At the DFT-r2SCAN level, a Zn atom (bonded to 5 O; 3.75 Å from the defect) at an O vacancy (charge 0; the missing O was bonded to 1 In, 1 Ga and 2 Zn; nearest metals Ga at 1.7 Å, Zn at 2.0 Å, In at 2.4 Å, Zn at 2.5 Å and Ga at 3.2 Å) in a-InGaZnO (In:Ga:Zn = 3:2:1) (remark: not checked against measurements; a learned potential made the glass; with the core hole its sign may differ) shows an initial-state Zn 1s binding-energy shift (relative to its element's mean in the defect-free film) of -0.04 eV and an initial-state Zn 1s binding-energy shift (relative to the same atom without the defect) of 0.01 eV.

At the r2SCAN on HSE06 geometries level, a complex of an O vacancy and a N atom occupying an O lattice site in θ-Al2O3 (charge 0, spin 1/2, on the O site with 3 Al at a mean 1.83 Å and the O site with 4 Al at a mean 1.93 Å, about Cs symmetry, nucleus: N with 4 Al at 1.83 to 1.92 Å, part of the defect, 4.12 Å from the atom with the most spin) (remark: this charge is never the stable one) shows a quadrupole coupling eQVzz/h of ¹⁴N of 1.28 MHz and a net spin on the atom (in its Voronoi cell) of 0.043 electrons.